| Compound | Symmetry | Theory | Result |
|---|---|---|---|
| cubic BaHfO6SrZr | No. 216 | r2SCAN meta-GGA | quadrupole coupling size (O) 0.804 MHz; highest NQR line (O) 0.215 MHz |
| monoclinic Al2BrITe2 | No. 8 | r²SCAN+rVV10 | quadrupole coupling size (Br) 230 MHz; highest NQR line (Br) 115 MHz |
| K3Li2IO6 | C2/m | r2SCAN meta-GGA | quadrupole coupling size (I) 38.2 MHz; highest NQR line (I) 11.5 MHz |
| tetragonal La2SnZn2 | No. 127 | r2SCAN meta-GGA | quadrupole coupling size (Zn) 12.4 MHz; highest NQR line (Zn) 3.41 MHz; field gradient Vzz (Sn) -10.5 ×10²¹ V/m²; field gradient's asymmetry (Sn) 0.00 |
| tetragonal NiRuZr4 | No. 97 | r2SCAN meta-GGA | quadrupole coupling size (Ni) 5.04 MHz; highest NQR line (Ni) 2.52 MHz; field gradient Vzz (Ru) -8.92 ×10²¹ V/m²; field gradient's asymmetry (Ru) 0.00; quadrupole coupling size (Ru) 99.2 MHz; highest NQR line (Ru) 29.8 MHz |
| rhombohedral Cs2Np3O12Rb | No. 166 | r2SCAN meta-GGA | quadrupole coupling size (Rb) 3.34 MHz; highest NQR line (Rb) 1.67 MHz; field gradient Vzz (Np) 113 ×10²¹ V/m²; field gradient's asymmetry (Np) 0.13 |
| monoclinic CoF6LiSr | No. 14 | r²SCAN+U | quadrupole coupling size (Sr) 16.1 MHz; highest NQR line (Sr) 2.53 MHz; field gradient Vzz (Co) 21.6 ×10²¹ V/m²; field gradient's asymmetry (Co) 0.13; quadrupole coupling size (Co) 219 MHz; highest NQR line (Co) 46.8 MHz |
| CsTcH2Br8 | P-1 | r²SCAN+rVV10 | quadrupole coupling size (Tc) 18.7 MHz; highest NQR line (Tc) 3.01 MHz; field gradient Vzz (H) 1.26 ×10²¹ V/m²; field gradient's asymmetry (H) 0.00; quadrupole coupling size (H) 0.087 MHz; highest NQR line (H) 0.065 MHz |
| tetragonal Ca2GaSn4 | No. 139 | r2SCAN meta-GGA | quadrupole coupling size (Ga) 20.2 MHz; highest NQR line (Ga) 10.1 MHz; field gradient Vzz (Sn) -12.9 ×10²¹ V/m²; field gradient's asymmetry (Sn) 1 |
| C4H6N11NaO2 | C2/c | r²SCAN+rVV10 | quadrupole coupling size (O) 8.61 MHz; highest NQR line (O) 2.35 MHz |
| rhombohedral CaCl2Hg | No. 166 | r²SCAN+rVV10 | quadrupole coupling size (Cl) 2.38 MHz; highest NQR line (Cl) 1.19 MHz |
| monoclinic Ca2N4NbTi | No. 10 | r2SCAN meta-GGA | quadrupole coupling size (Nb) 14.7 MHz; highest NQR line (Nb) 2.35 MHz |
| orthorhombic InPtSr | No. 62 | r2SCAN meta-GGA | quadrupole coupling size (In) 137 MHz; highest NQR line (In) 22.8 MHz |
| WC-type NNb | No. 187 | r2SCAN meta-GGA | quadrupole coupling size (N) 0.108 MHz; highest NQR line (N) 0.081 MHz |
| orthorhombic F6MgRbTi | No. 74 | r²SCAN+U | quadrupole coupling size (Mg) 6.86 MHz; highest NQR line (Mg) 2.05 MHz; field gradient Vzz (Ti) 6.31 ×10²¹ V/m²; field gradient's asymmetry (Ti) 0.83; quadrupole coupling size (Ti) 37.7 MHz; highest NQR line (Ti) 7.48 MHz |
| Sr3InGa | C2/m | r2SCAN meta-GGA | quadrupole coupling size (Ga) 7.16 MHz; highest NQR line (Ga) 3.69 MHz |
| monoclinic Ca2CrO7P | No. 8 | r²SCAN+U | quadrupole coupling size (Cr) 29.7 MHz; highest NQR line (Cr) 15.6 MHz; field gradient Vzz (P) 4.53 ×10²¹ V/m²; field gradient's asymmetry (P) 0.12 |
| tetragonal CoMoTi2 | No. 123 | r2SCAN meta-GGA | quadrupole coupling size (Mo) 2.42 MHz; highest NQR line (Mo) 0.726 MHz; field gradient Vzz (Co) 4.47 ×10²¹ V/m²; field gradient's asymmetry (Co) 0.00; quadrupole coupling size (Co) 45.4 MHz; highest NQR line (Co) 9.74 MHz |
| RuPtGa2 | P4/mmm | r2SCAN meta-GGA | quadrupole coupling size (Ga) 7.75 MHz; highest NQR line (Ga) 3.88 MHz |
| trigonal AcAlMoO6 | No. 149 | r2SCAN meta-GGA | quadrupole coupling size (O) 1.61 MHz; highest NQR line (O) 0.464 MHz |
| orthorhombic MnSSe4Zn4 | No. 44 | r2SCAN meta-GGA | quadrupole coupling size (S) 4.48 MHz; highest NQR line (S) 2.33 MHz |
| LaNi2Al9 | I41/amd | r2SCAN meta-GGA | quadrupole coupling size (Ni) 2.65 MHz; highest NQR line (Ni) 1.34 MHz |
| K3(AsF6)Cl2 | C2/m | r2SCAN meta-GGA | quadrupole coupling size (Cl) 4.71 MHz; highest NQR line (Cl) 2.37 MHz |
| tetragonal GeScZr | No. 139 | r2SCAN meta-GGA | quadrupole coupling size (Zr) 28.0 MHz; highest NQR line (Zr) 8.40 MHz; field gradient Vzz (Ge) -1.62 ×10²¹ V/m²; field gradient's asymmetry (Ge) 0.00; quadrupole coupling size (Ge) 7.69 MHz; highest NQR line (Ge) 1.28 MHz |
| Sc3Zn2Al | Cmmm | r2SCAN meta-GGA | quadrupole coupling size (Al) 1.54 MHz; highest NQR line (Al) 0.431 MHz |
| tetragonal Mn2VZn | No. 123 | r2SCAN meta-GGA | quadrupole coupling size (Mn) 5.30 MHz; highest NQR line (Mn) 1.56 MHz; field gradient Vzz (Zn) 2.01 ×10²¹ V/m²; field gradient's asymmetry (Zn) 0.00; quadrupole coupling size (Zn) 5.93 MHz; highest NQR line (Zn) 1.78 MHz |
| monoclinic CuRbSe3Te | No. 11 | r²SCAN+rVV10 | quadrupole coupling size (Cu) 12.1 MHz; highest NQR line (Cu) 6.27 MHz; field gradient Vzz (Te) -9.77 ×10²¹ V/m²; field gradient's asymmetry (Te) 0.74 |
| orthorhombic MnOSSr | No. 36 | r2SCAN meta-GGA | quadrupole coupling size (Mn) 55.5 MHz; highest NQR line (Mn) 16.2 MHz; field gradient Vzz (O) 3.07 ×10²¹ V/m²; field gradient's asymmetry (O) 0.57; quadrupole coupling size (O) 1.90 MHz; highest NQR line (O) 0.540 MHz |
| cubic SnTi6Zn | No. 200 | r2SCAN meta-GGA | quadrupole coupling size (Zn) 0.696 MHz; highest NQR line (Zn) 0.188 MHz; field gradient Vzz (Sn) -0.46 ×10²¹ V/m²; field gradient's asymmetry (Sn) 0.71 |
| tetragonal Al2Ir3Sc | No. 123 | r2SCAN meta-GGA | quadrupole coupling size (Al) 1.55 MHz; highest NQR line (Al) 0.466 MHz |
| monoclinic FO2Sb | No. 15 | r2SCAN meta-GGA | quadrupole coupling size (O) 9.01 MHz; highest NQR line (O) 2.56 MHz; field gradient Vzz (F) 15.9 ×10²¹ V/m²; field gradient's asymmetry (F) 0.21 |
| RbNbO3 | P4mm | r2SCAN meta-GGA | quadrupole coupling size (Nb) 110 MHz; highest NQR line (Nb) 18.3 MHz |